{"formula": "Ta2MoCo9", "sg": "R-3m", "case": "uniaxial [0001] strain of +0.8%", "xc": "r²SCAN", "near-Fermi-level density of states (DOS, window half-width ≈ 0.4 eV) [states/eV per atom]": 0.834}
{"formula": "orthorhombic YBa2Cu3O7", "xc": "r²SCAN+rVV10", "near-Fermi-level density of states (DOS, window half-width ≈ 0.4 eV) [states/eV per atom]": 0.249}